Calculated properties

Crystal  Space group  Method  Modulus of rigidity (Hill average) [GPa]  VRH-averaged elastic modulus E [GPa]  Isotropic Poisson ratio (VRH)  Isotropic aggregate V<sub>P</sub> [km s⁻¹]  Transverse sound velocity v<sub>t</sub> of the polycrystalline aggregate [km s⁻¹]  Elastic-constant Debye temperature T<sub>D</sub> [K]
CoAuAg<sub>2</sub>  Pmm2  PET-OMat-S (machine-learned potential)  29.40  81.12  0.380  3.553  1.565  207.4